First-principles data

Crystal  System  Functional  Remark  Result
β-Si3N4(0001) slab capped with 6.0 NH2/nm² and 6.0 NH/nm²  etch step (*N)2(*NH)SiBr + HF(g) → (*N)2SiBrF···*NH2 (HF adding across the Si-N back bond (to *NH)), in-plane cell area of 1.50 nm²  HSE06-D3(BJ)//r2SCAN+rVV10 with a CCSD(T) cluster correction  not checked against measurements; other bonds change too; the product isn't quite the equation's  energy of the product state with respect to the non-interacting reactants -0.74 eV
aqueous [Cd(HPO4)(H2O)5]  distorted octahedral, singlet, ligand bound by 1 phosphoryl O, protonated at phosphoryl O; ligand, in any protonation state: phosphate  B3LYP-D4/C-PCM with no outer waters  -  O–H bond length for the most positively charged H 0.972 Å; ZPE 393.7 kJ/mol; coordination number of cadmium 6